Calculated properties

Task: estimate the r²SCAN result for trigonal Co<sub>3</sub>Al in P-3m1.
Answer: net spin moment 0.0 Bohr magnetons per atom

Task: estimate the GFN1-xTB (tight binding) result for tetragonal B<sub>2</sub>NAs in P-4m2 (-1% [001] uniaxial strain).
Answer: theoretical direct gap E<sub>g</sub>,dir 2.259 eV

Q: What does GGA-PBEsol give for tetragonal LaYAl<sub>2</sub>O<sub>6</sub> in I-42m (-0.8% isotropic strain within the (001) plane)?
A: The energy relative to the unstrained structure is 1.654 meV/atom and the mean in-plane stress σ<sub>∥</sub> (positive = tensile) is -2.938 GPa.

Task: estimate the GGA-PBEsol result for K4PbP2 in R-3m.
Answer: single-crystal elastic constant C33 22.94 GPa, single-crystal elastic constant C44 6.33 GPa, ν<sub>H</sub> 0.297, isotropic aggregate V<sub>P</sub> 3.062 km/s, polycrystalline shear wave velocity 1.644 km/s and θ<sub>D</sub> from elastic constants 164.1 K

Task: estimate the GGA-PBEsol result for tetragonal Ca<sub>3</sub>Hf<sub>3</sub>Cd<sub>2</sub>C<sub>2</sub> in P-4m2 (-3% isotropic strain within the (001) plane).
Answer: volume per atom 20 Å³/atom

Q: What does GGA-PBEsol give for B2 HfPt?
A: The density of states within about 0.2 eV of the Fermi energy is 0.778 states/eV per atom.

Task: estimate the r²SCAN result for CdHg3S3Se in Amm2 (remark: without LO-TO splitting).
Answer: highest phonon wavenumber at q = 0 (without LO–TO splitting) 278 cm⁻¹

Task: estimate the PET-OMAD-S (machine-learned potential) result for hexagonal ZnGeN<sub>2</sub> in P-6m2 (remark: doubtful: it includes the strain energy of another functional's geometry).
Answer: formation energy per atom 0.6 eV atom⁻¹

Q: What does LDA give for a sheet of ZrNBr (+2% biaxial strain in its plane)?
A: The E<sub>vac</sub> − E<sub>CBM</sub> is 5.1 eV.

Q: What does GGA-PBEsol give for tetragonal ScNbO<sub>4</sub> in P-4m2 (remark: doubtful)?
A: The m<sub>e</sub>* is 0.60 mₑ.

Task: estimate the GGA-PBEsol result for rhombohedral RuNiGe<sub>4</sub> in R-3m (constrained to the RuNiSi<sub>4</sub> lattice).
Answer: density of states within about 0.2 eV of the Fermi energy 0.352 states/eV per atom

Q: What does GGA-PBEsol give for thiospinel ZnCr<sub>2</sub>S<sub>4</sub>?
A: The density is 4.100 g/cm³, the ⟨d<sub>NN</sub>⟩ is 2.332 Å, the a-axis lattice constant is 9.879 Å and the average Cr-site bond length (6 nearest neighbors) is 2.372 Å.
In the lab, ZnCr2S4 (Fd-3m) shows a density of 4.045 g/cm³ (kalininite, spinel, natural mineral with minor Cu, V and Sb, calculated from X-ray cell) and a = 9.997 Å (spinel).